First-principles data

Calculations on a substitutional Sn impurity at the As site ($\mathrm{Sn_{As}}$) (next to 4 Al) in trigonal AlInAsSb in P3m1, No. 156 (11.1% Sn-doped) with DFT (r2SCAN) (remark: doubtful: the moment doesn't fit the electron count, so bands are partly filled on this k-mesh) yield a total spin moment per cell of 0.556 Bohr magnetons and a largest atomic spin magnetic moment of 0.077 Bohr magnetons.
With PBEsol+D3(BJ), we obtain for a neutral P vacancy defect ($\mathrm{Vac_{P}}$) (site 2 of 3) in rhombohedral Al$_4$P$_3$As in R3m, No. 160 (supercell of 32 atoms) (remark: doubtful: the moment doesn't fit the electron count, so bands are partly filled on this k-mesh) a total spin moment per cell of 0.536 Bohr magnetons and a largest atomic spin magnetic moment of 0.027 Bohr magnetons.